## amorphous In-Zn-O with In:Zn = 2:1, O atom (bonded to 2 In and 1 Zn at 1.90 to 2.12 Å), defect-free, quenched sample 2
LAK on r²SCAN geometries results
remark: such values missed their lab check; a learned potential made the glass
¹⁷O QCC (C_Q): 2.36 MHz

## an isolated pair of neutral Mg and Se atoms, lowest electronic state found, classical scattering by the repulsive part of the potential, by centre-of-mass energy
scalar-relativistic PBE0 results
remark: not checked against measurements
transport cross section at 100 eV: 3.15 Å²
transport cross section at 300 eV: 1.81 Å²
transport cross section at 1000 eV: 0.905 Å²
transport cross section at 3000 eV: 0.413 Å²

## unsupported (110) nanosheet comprising 8 cationic layers of m-HfO2 (P21/c), with 3 HF taken up on each face per 38 Å² cell
r²SCAN+rVV10 results
remark: not checked against measurements
mean cation Bader charge QB in cation layer 1 from the surface, averaged over the upper and lower faces: 2.70 e
mean cation Bader charge QB in cation layer 2 from the surface, averaged over the upper and lower faces: 2.67 e
mean cation Bader charge QB in cation layer 3 from the surface, averaged over the upper and lower faces: 2.66 e
mean cation Bader charge QB in cation layer 4 from the surface, averaged over the upper and lower faces: 2.66 e

## amorphous indium gallium zinc oxide with an atomic ratio of In:Ga:Zn = 2:2:1, O atom (bonded to 2 In and 1 Ga; 3.17 Å from the defect) at interstitial H (charge -1; as H on metal; nearest metals In at 1.9 Å, In at 2.0 Å, In at 2.8 Å, In at 3.1 Å and In at 3.4 Å)
HSE06 on r²SCAN geometries results
remark: such values missed their lab check; a learned potential made the glass; usually not the lowest form at this charge
¹⁷O QCC (C_Q): 3.53 MHz

## silicon (space group Fd-3m) substitutionally doped with carbon to 9.2×10²⁰ atoms/cm³ (1.85 atomic percent), periodic array of neutral dopants, at the undoped r2SCAN lattice, no spin-orbit coupling
HSE06 on r²SCAN geometries results
remark: not checked against measurements
host-band free-carrier count per dopant: 0.00
computed host bandgap before doping: 1.149 eV

## amorphous indium gallium zinc oxide with an atomic ratio of In:Ga:Zn = 1:3:2, Zn atom (bonded to 5 O; 3.24 Å from the defect) at an O vacancy (charge 0; the missing O was bonded to 1 In, 1 Ga and 1 Zn; nearest metals Zn at 1.5 Å, Ga at 1.6 Å, In at 2.5 Å, Ga at 3.1 Å and Ga at 3.1 Å)
r2SCAN meta-GGA results
remark: such values missed their lab check; a learned potential made the glass; the sign means little, as η is near 1
⁶⁷Zn NMR quadrupolar coupling parameter C_Q: -19.8 MHz
asymmetry ηQ of the quadrupole coupling tensor: 0.92

## regular Al-O bond near the interface of Al2O3 on GaN(0001), 1.6 Å into the amorphous Al2O3 from interface 1, the Ga face, (0001), of GaN against Al2O3, total charge 0, reaction: Al-O + H2O → Al-OH + H-O
r²SCAN+rVV10 results
remark: one path at one site in one model; the bonds that change differ from those named; a higher saddle may be missing; more than one step, with one saddle converged; not checked against measurements
forward activation energy: 1.10 eV
reverse activation energy: 0.58 eV

## SiC (carborundum) in P63mc, recoil event initiated on the silicon sublattice, 4H polytype, on one of the polytype's inequivalent sites, bonded to 4 C, 192-atom cell at 0 K, kicked about 3° off the line of one of its bonds, towards that neighbour, 3° from pointing at a bonded neighbour, 109° from the c axis, on a line that passes 0.1 Å from the C atom 1.9 Å ahead, one trajectory after a recoil of 22.6 eV
RPBE on r²SCAN geometries results
remark: not checked against measurements
maximum potential energy along the trajectory relative to the perfect crystal: 17.00 eV

## atomic O adsorbed on Ru(0001) precovered with 1.3 chd per nm², 1.59 nm² cell, chd: 1,3-cyclohexadiene
optB88-vdW//rev-vdW-DF2 results
remark: the same calculation in rev-vdW-DF2 missed its lab check on clean surfaces; the search may have missed a lower arrangement of the layer; the clean surface's cell may differ in width
change in adsorption energy relative to the clean surface (positive = weaker binding): 0.01 eV

## amorphous Ga-Zn-O with Ga:Zn = 5:1, O atom (neighbours Ga at 1.84 Å (which has 5 O), Ga at 1.84 Å (4 O), Ga at 2.07 Å (4 O); 2.46 Å from the defect) at an O vacancy holding one H (charge -1; as H on metal; the missing O was bonded to 3 Ga; nearest metals Ga at 1.5 Å, Ga at 1.7 Å, Ga at 1.9 Å, Ga at 3.3 Å and Ga at 3.5 Å)
HSE06 on r²SCAN geometries results
remark: such values missed their lab check; a learned potential made the glass; metals trap two of the electrons, and in HSE06 such forms are almost never as stable as charge +1
¹⁷O QCC (C_Q): 5.48 MHz
asymmetry ηQ of the quadrupole coupling tensor: 0.77

## amorphous indium gallium zinc oxide with an atomic ratio of In:Ga:Zn = 2:1:2, O atom (bonded to 2 In and 1 Zn at 1.96 to 2.05 Å), defect-free, quenched sample 1
LAK on r²SCAN geometries results
remark: such values missed their lab check; a learned potential made the glass
¹⁷O QCC (C_Q): -3.66 MHz

## gaseous MoHF4, name: tetrafluorohydridomolybdenum
ωB97X-D3(BJ) results
Hirshfeld partial charge on molybdenum: 0.96 e
Hirshfeld partial charge on hydrogen: -0.05 e
algebraically smallest Hirshfeld charge of an individual fluorine atom: -0.27 e
most positive Hirshfeld charge on a single F atom: -0.18 e
Hirshfeld spin on Mo: 0.81
Hirshfeld spin on H: 0.00